First-principles data

Formula & Case & Functional & Remark & Result \\
\hline
amorphous indium-gallium oxide (1:1 In:Ga) & In atom (bonded to 6 O; 3.59 Å from the defect) at an O vacancy with one H 3.2 Å away (charge -1; as H on metal; the missing O was bonded to 1 In and 2 Ga; the metals nearest to the vacant site are In at 1.7 Å, Ga at 1.7 Å, Ga at 2.2 Å, Ga at 2.6 Å and Ga at 3.5 Å) & r²SCAN & such values missed their lab check, which had only other elements; a learned potential made the glass; metals trap two of the electrons, and in HSE06 such forms are almost never as stable as charge +1; includes a lasting rearrangement of the glass & ¹¹⁵In C_Q -246 MHz; electric field gradient asymmetry parameter 0.59 \\
amorphous indium-zinc oxide (2:1 In:Zn) & In atom (bonded to 5 O; 3.14 Å from the defect) at interstitial H (charge -1; as a hydroxyl; nearest metals Zn at 2.4 Å, In at 2.8 Å, In at 2.9 Å, In at 3.0 Å and In at 3.1 Å) & HSE06 on r2SCAN geometries & such values missed their lab check, which had only other elements; a learned potential made the glass; metals trap two of the electrons, and in HSE06 such forms are almost never as stable as charge +1 & ¹¹⁵In C_Q -270 MHz \\
amorphous In-Ga-Zn-O (In:Ga:Zn = 5:1:3) & In atom (bonded to 5 O at 2.07 to 2.29 Å) (the lower in coupling of 2 such), quenched structure 6, no defects & r²SCAN & such values missed their lab check, which had only other elements; a learned potential made the glass & ¹¹⁵In C_Q -201 MHz; electric field gradient asymmetry parameter 0.84 \\
amorphous indium-gallium oxide (1:2 In:Ga) & In atom (bonded to 4 O; to 5 O without the defect; 2.41 Å from the defect) at an O vacancy holding two H (charge +2; as one H on metal and a hydroxyl; the missing O was bonded to 2 In and 1 Ga; nearest metals Ga at 1.9 Å, In at 2.3 Å, In at 2.4 Å, In at 3.4 Å and Ga at 3.5 Å) & HSE06 on r2SCAN geometries & such values missed their lab check, which had only other elements; a learned potential made the glass; includes a lasting rearrangement of the glass & ¹¹⁵In C_Q 459 MHz \\
amorphous InGaZnO4 of low density (5.53 g/cm³) & In atom (bonded to 6 O; 3.57 Å from the defect) at an O vacancy holding two H (charge 0; as two H on metals; the missing O was bonded to 3 In and 1 Ga; nearest metals Ga at 1.9 Å, In at 2.3 Å, In at 2.4 Å, In at 2.8 Å and Zn at 3.3 Å) & LAK on r2SCAN geometries & such values missed their lab check, which had only other elements; a learned potential made the glass; includes a lasting rearrangement of the glass & ¹¹⁵In C_Q 96 MHz \\
amorphous indium-zinc oxide (1:2 In:Zn) & In atom (bonded to 6 O at 2.08 to 2.25 Å), quenched structure 5, no defects & HSE06 on r2SCAN geometries & such values missed their lab check, which had only other elements; a learned potential made the glass & ¹¹⁵In C_Q -163 MHz \\
amorphous In-Ga-Zn-O (In:Ga:Zn = 4:1:1) & In atom (bonded to 6 O at 2.11 to 2.47 Å), quenched structure 7, no defects & r²SCAN & such values missed their lab check, which had only other elements; a learned potential made the glass & ¹¹⁵In C_Q 170 MHz; electric field gradient asymmetry parameter 0.77 \\
amorphous In-Ga-Zn oxide (In:Ga:Zn = 2:1:2) & In atom (bonded to 5 O at 2.14 to 2.25 Å), defect-free, quenched sample 7 & r²SCAN & such values missed their lab check, which had only other elements; a learned potential made the glass & ¹¹⁵In C_Q 253 MHz; electric field gradient asymmetry parameter 0.08 \\
amorphous indium-gallium oxide (2:1 In:Ga) & In atom (bonded to 5 O; 3.93 Å from the defect) at an O vacancy holding one H (charge -1; as H on metal; the missing O was bonded to 2 In and 1 Ga; nearest metals Ga at 1.8 Å, In at 2.0 Å, In at 2.4 Å, In at 3.4 Å and In at 3.5 Å) & HSE06 on r2SCAN geometries & such values missed their lab check, which had only other elements; a learned potential made the glass; it may ionize in a larger cell; metals trap two of the electrons, and in HSE06 such forms are almost never as stable as charge +1; includes a lasting rearrangement of the glass; the sign means little, as η is near 1 & ¹¹⁵In C_Q -110 MHz \\
amorphous In-Ga-Zn-O (In:Ga:Zn = 2:1:3) & In atom (bonded to 5 O at 2.10 to 2.18 Å), quenched structure 3, no defects & HSE06 on r2SCAN geometries & such values missed their lab check, which had only other elements; a learned potential made the glass & ¹¹⁵In C_Q 216 MHz \\
amorphous indium-zinc oxide (5:1 In:Zn) & In atom (bonded to 4 O; to 5 O without the defect; 3.29 Å from the defect) at an O vacancy (charge +2; the missing O was bonded to 2 In and 1 Zn; nearest metals Zn at 2.3 Å, In at 2.5 Å, In at 2.9 Å, Zn at 3.2 Å and In at 3.2 Å) & r²SCAN & such values missed their lab check, which had only other elements; a learned potential made the glass & ¹¹⁵In C_Q -213 MHz; electric field gradient asymmetry parameter 0.69 \\
amorphous In-Ga-Zn-O (In:Ga:Zn = 1:4:1) & In atom (bonded to 6 O; to 5 O without the defect; 3.84 Å from the defect) at an O vacancy (charge 0; the missing O was bonded to 1 In, 1 Ga and 1 Zn; nearest metals Ga at 1.5 Å, In at 1.8 Å, Zn at 2.5 Å, Ga at 3.3 Å and Ga at 3.5 Å) & LAK on r2SCAN geometries & such values missed their lab check, which had only other elements; a learned potential made the glass & ¹¹⁵In C_Q 188 MHz \\
amorphous In-Ga-Zn-O (In:Ga:Zn = 1:1:4) & In atom (bonded to 5 O; 3.97 Å from the defect) at an O vacancy holding one H (charge -1; as H on metal; the missing O was bonded to 1 In, 1 Ga and 2 Zn; nearest metals Ga at 1.9 Å, Zn at 2.1 Å, In at 2.4 Å, Zn at 2.6 Å and In at 3.3 Å) & r²SCAN & such values missed their lab check, which had only other elements; a learned potential made the glass; it may ionize in a larger cell; metals trap two of the electrons, and in HSE06 such forms are almost never as stable as charge +1 & ¹¹⁵In C_Q 70 MHz; electric field gradient asymmetry parameter 0.88 \\
amorphous indium-zinc oxide (1:5 In:Zn) & In atom (bonded to 5 O at 2.08 to 2.28 Å), quenched structure 3, no defects & r²SCAN & such values missed their lab check, which had only other elements; a learned potential made the glass & ¹¹⁵In C_Q 350 MHz; electric field gradient asymmetry parameter 0.67 \\
amorphous In-Ga-Zn oxide (In:Ga:Zn = 5:1:6) & In atom (bonded to 6 O at 2.09 to 2.32 Å), defect-free, quenched sample 6 & HSE06 on r2SCAN geometries & such values missed their lab check, which had only other elements; a learned potential made the glass & ¹¹⁵In C_Q -162 MHz \\
amorphous In-Zn oxide (In:Zn = 1:1) & In atom (bonded to 6 O; to 5 O without the defect; 2.68 Å from the defect) (the lower in coupling of 2 such) at interstitial H (charge -1; as a hydroxyl; nearest metals Zn at 2.6 Å, Zn at 2.6 Å, In at 2.7 Å, In at 2.7 Å and Zn at 3.0 Å) & r²SCAN & such values missed their lab check, which had only other elements; a learned potential made the glass; it may ionize in a larger cell; metals trap two of the electrons, and in HSE06 such forms are almost never as stable as charge +1; includes a lasting rearrangement of the glass & ¹¹⁵In C_Q -171 MHz; electric field gradient asymmetry parameter 0.20 \\